compound & space group & system & method & remark & result \\
\hline
aminated monoclinic HfO2(001), with 3.8 bridging NH2 and 3.8 bridging OH per nm² & - & B atom (bonded to 3 F, and to O of the surface) of intact adsorbed BF3, coverage 0.95 per nm² & r2SCAN ΔSCF on r2SCAN+rVV10 geometries & not checked against measurements; the surface is metastable, as it has a lower form & B 1s BE shift from B with 3 bonded F neighbors in BF$_3$ vapor -4.40 eV; B 1s CLS in the initial-state approximation, relative to B bonded to 3 F in an isolated BF$_3$ molecule -1.82 eV; final-state contribution to the B 1s core-level shift relative to B bonded to 3 F in gas-phase BF$_3$ -2.58 eV \\
hexagonal BN & - & Al$_{\mathrm{B}}$–V$_{\mathrm{N}}$ center, at the measured lattice, charge +1, atom: B with 2 N at 1.40 to 1.43 Å, 1.5 Å from the defect & r2SCAN ΔSCF & such values missed their lab check, which had only other elements & B 1s core-level binding energy shift from the defect-free crystal 1.22 eV; initial-state component of the boron 1s XPS chemical shift, referenced to the defect-free host 2.17 eV; final-state relaxation contribution to the B 1s BE shift from the perfect-lattice value -0.95 eV \\
wurtzite GaN & P6$_3$mc & B$_{\mathrm{Ga}}$–Be$_{\mathrm{i}}$ center, charge 0, atom: B with 3 N at 1.44 to 1.52 Å and 1 Be at 2.00 Å, part of the defect & r2SCAN ΔSCF & such values missed their lab check, which had only other elements & B 1s core-level shift with respect to B_Ga in the 0 charge state -1.11 eV; B 1s BE shift due to initial-state effects, relative to the B-on-Ga defect at q = 0 -0.91 eV; final-state relaxation contribution to the B 1s BE shift (reference: B on the Ga sublattice at charge 0) -0.20 eV \\
wurtzite AlN & P6$_3$mc & B$_{\mathrm{Al}}$–Hf$_{\mathrm{Al}}$ center, charge -1, atom: B with 3 N at 1.66 to 1.67 Å, 1 Al at 2.32 Å and 1 Hf at 2.35 Å, part of the defect & r2SCAN ΔSCF & such values missed their lab check, which had only other elements; the ground state's spin is unsure & B 1s core-level shift with respect to B_Al in the 0 charge state -2.80 eV; B 1s BE shift due to initial-state effects, relative to the B-on-Al defect at q = 0 -2.31 eV; final-state relaxation contribution to the B 1s BE shift (reference: B on the Al sublattice at charge 0) -0.49 eV \\
alpha-quartz SiO$_2$(0001) bearing 9.7 geminal silanol groups per square nanometer & - & B atom (bonded to 3 H, and to O of the surface) of intact adsorbed BH3, adsorbate coverage of 0.70 per nm² & r2SCAN ΔSCF on r2SCAN+rVV10 geometries & not checked against measurements & B 1s BE shift from B with 3 bonded H neighbors in BH$_3$ vapor -3.17 eV; B 1s CLS in the initial-state approximation, relative to B bonded to 3 H in an isolated BH$_3$ molecule -1.07 eV; final-state contribution to the B 1s core-level shift relative to B bonded to 3 H in gas-phase BH$_3$ -2.10 eV \\
bare W(110) & - & B atom (in BCl2; bonded to 2 Cl, and to 3 W of the surface) of the adsorbed product of the step BCl3 → BCl2* + Cl*, coverage 0.88 per nm² & RPBE ΔSCF on r2SCAN+rVV10 geometries & not checked against measurements; the product may have lower forms & XPS chemical shift of B 1s vs. B bonded to 3 Cl in BCl$_3$(g) (adsorbate-free surface work function added) -5.26 eV \\